Calculated properties

EAM (force field) run on NiW3 (Fm-3m) (remark: without LO-TO splitting) finished: maximum zone-center phonon frequency (no LO-TO splitting) = 208 cm^-1
DFT (LDA) run on TiCoP (F-43m, No. 216) (remark: without LO-TO splitting) finished: maximum zone-center phonon frequency (no LO-TO splitting) = 350 cm^-1
DFT-HSE06 run on Ba5Mg6 (P-6m2) (remark: without LO-TO splitting) finished: maximum zone-center phonon frequency (no LO-TO splitting) = 231 cm^-1
DFT-PBEsol run on LiBSe2 (I-42d, No. 122) (remark: without LO-TO splitting) finished: maximum zone-center phonon frequency (no LO-TO splitting) = 614 cm^-1